DFT results

Crystal & Symmetry & Method & POP share of the total electron scattering rate at 600 K (pure crystal) [%] & n-type power factor anisotropy at 600 K (AMSET, best-axis peak over worst-axis value at the same doping) & n-type PF_max at 600 K (AMSET, best axis) [μW/(cm K²)] & Electrical conductivity σ calculated with AMSET for 10¹⁹ cm⁻³ electron doping at 600 K [S/cm] & AMSET carrier mobility at an n-type doping level of 10¹⁹ cm⁻³ and T = 600 K [cm²/Vs] \\
\hline
ZnIn$_2$TeS$_3$ & P2/m & AMSET without the carriers' screening of phonons (r²SCAN's bands fitted to HSE06's, with spin-orbit coupling) & 97 & 9.5 & 11.8 & 62 & 39 \\